At the r²SCAN level, a disordered solid solution of Cu2Hg0.75Fe0.25SiS4 (Pmn2_1) shows a mean atomic volume of 18.9 A^3/atom.
According to r²SCAN, a random alloy of Cu0.5Ag0.5AlSe2 (I-42d) has a mean atomic volume of 23.1 A^3/atom.
At the r2SCAN+rVV10 level, a disordered solid solution of Zn0.511Mg0.489Se (F-43m) shows a mean atomic volume of 24.1 A^3/atom.
According to r²SCAN, bismuth iridate pyrochlore has a mean atomic volume of 12.5 A^3/atom.
At the r²SCAN level, FeSrTeO6 (C2) shows a mean atomic volume of 13.7 A^3/atom.
According to r²SCAN, a disordered solid solution of Cu3Sb0.5Fe0.5S4 (I-42m) has a mean atomic volume of 18.5 A^3/atom.
At the r²SCAN level, a random alloy of Sr2Cu0.5Pd0.5O3 (Immm) shows a mean atomic volume of 14.8 A^3/atom.
At the r2SCAN+rVV10 level, CePuCl5 (P21/m) shows a mean atomic volume of 26.9 A^3/atom.
According to r2SCAN+rVV10, a random alloy of Hf0.952Pt0.048Se2 (P-3m1) has a mean atomic volume of 25.1 A^3/atom.
According to r2SCAN+rVV10, Hg2Cd2ZnTe5 (I-4m2) has a mean atomic volume of 33.3 A^3/atom.
At the r2SCAN+rVV10 level, a random alloy of Pb0.933Rh0.067Se (Fm-3m) shows a mean atomic volume of 28.1 A^3/atom.
According to r²SCAN, a random alloy of ZnSi0.125Ge0.875N2 (Pna21) has a mean atomic volume of 11.2 A^3/atom.